- AlInPSb in Pmc21: DFT (r2SCAN) hole mass (harmonic mean over directions) 0.285 m_e, shear modulus (Hill average) 33.02 GPa, Young's modulus (Hill average) 84.06 GPa, Poisson's ratio (Hill average) 0.273, Vickers hardness (empirical estimate) 4.986 GPa
- ZrHfSi2O8 in Pm, at the lattice parameters of HfZrTi2O8: DFT (PBEsol) hole mass (harmonic mean over directions) 1.822 m_e
- AlB5N4P2 in P-6m2: r2SCAN+rVV10 (remark: doubtful) hole mass (harmonic mean over directions) 0.463 m_e
- AlAuGeSe4 in I-4, at the lattice parameters of AuAlSiSe4: MS2 hole mass (harmonic mean over directions) 0.297 m_e
- Zn2Cu4SiGeS8 in C2, +3% [010] uniaxial strain: DFT (r2SCAN) hole mass (harmonic mean over directions) 0.769 m_e, energy relative to the unstrained cell 3.277 meV/atom, uniaxial stress, positive in tension 2.042 GPa
- Si4H8N2S2 in C2/c, -2% biaxial strain in the (100) plane: rVV10 hole mass (harmonic mean over directions) 4.248 m_e, energy relative to the unstrained cell 0.735 meV/atom, mean in-plane stress, positive in tension -0.440 GPa
- C6H6O7 in P212121, 2 GPa: r2SCAN+D3(BJ) hole mass (harmonic mean over directions) 8.062 m_e
- GeH2Br2 in C2/m: DFT (LDA) (remark: doubtful: it relaxed to a cell whose proportions differ from the given one's by over 8%) hole mass (harmonic mean over directions) 1.492 m_e